Simulation summary

According to rev-vdW-DF2, the band of the antisymmetric Ge-H stretch of GeH3 bonded to Si (one mode per cell) at the reacting site before the step GeH3* → GeH* + H2(g) (at two bonded surface atoms (Si-GeH3 and Si-H)) on otherwise H-covered Si(110) (1.3 nm² cell) has a harmonic wavenumber of 2050 cm-1.

At the rev-vdW-DF2 level, the band of the C-C stretch of CH bonded to two C and Hf (mixed with the bend of CH bonded to two C and Hf; C-C stretch of CH3 bonded to C; the 3rd highest in wavenumber of 3 such; one mode per cell) at the reacting site after the step N-H* + Hf(MeCp)2Me(OMe) → N-Hf(MeCp)2(OMe)* + CH4 on β-Si₃N₄(0001) with 6.0 NH₂/nm² and 6.0 NH/nm² (1.5 nm² supercell) (remark: such values missed their lab check in r2SCAN+rVV10; the product may have lower forms) shows a harmonic wavenumber of 1240 cm-1.

According to r²SCAN+rVV10, a gain peak (mostly the antisymmetric C-H stretch of CH3 bonded to O) in the infrared difference spectrum (after less before, reacting groups only, field normal to the surface, 20 cm-1 line width) of the step O-H* + Hf(OMe)4 → O-Hf(OMe)3* + MeOH on low-cristobalite SiO₂(101) (single-silanol coverage: 4.9 nm⁻²) (1.6 nm² supercell) (remark: such values missed their lab check in r2SCAN+rVV10; the product may have lower forms) has a harmonic wavenumber of 3060 cm-1.

At the r2SCAN meta-GGA level, the N-Al pair (N_{O}–Al_{Hf}) in m-HfO₂ (charge +3, at a 3-fold site of O, C1 symmetry, local vibrational mode: the highest of 2, mainly a stretch of O-N) (remark: its lab check passed, but had no case like this) shows a harmonic wavenumber of 1252 cm-1, a harmonic wavenumber (¹⁵N in place of ¹⁴N at the defect's N) of 1228 cm-1 and a harmonic wavenumber (¹⁸O in place of ¹⁶O at an O 1.30 Å from the defect's N) of 1226 cm-1.